a parallel bilayer of BN sliding from Ab Bc to Ab Ca stacking, at -4% biaxial strain, sites lettered from the bottom, anions in capitals | optB86b-vdW (remark: not checked against measurements; this method probably binds layers somewhat too strongly) | interlayer binding energy E<sub>b</sub>: 25.15 meV Å⁻² | activation energy for interlayer sliding: 3.69 meV per unit cell | lateral sliding barrier divided by the in-plane cell area: 0.734 meV Å⁻²